Simulation summary

With r²SCAN, we obtain for Mo$_{8}$W$_{2}$Nb (C2/m, #12) (-0.8% biaxial strain in the (010) plane) a density of states within about 0.4 eV of the Fermi level of 0.505 states/eV per atom, an energy relative to the unstrained cell of 3.544 meV/atom and a mean in-plane stress, positive in tension of -4.556 GPa. With PBEsol, we obtain for Mo$_{5}$C$_{3}$ (I4/mcm, #140) (at 4 GPa) a density of states within about 0.4 eV of the Fermi level of 0.552 states/eV per atom.